Simulation summary

Calculations on Bi₃TiO₇ (space group C222₁, no. 20) with r2SCAN, from the optical spectrum yield a plasma frequency of the Drude term of 1.42 eV. With r2SCAN, from the optical spectrum, we obtain for Ti₇Ge₂N₁₀ (space group P-3m1, no. 164) a plasma frequency of the Drude term of 4.17 eV. Calculations on Ta₂NbRh (space group Fm-3m, no. 225) with r2SCAN, from the optical spectrum yield a plasma frequency of the Drude term of 3.92 eV. Calculations on Ti₇O₉N₂ (space group C2/m, no. 12) (wavelength: 555, thickness: 200) with r2SCAN, from the optical spectrum yield a plasma frequency of the Drude term of 2.84 eV.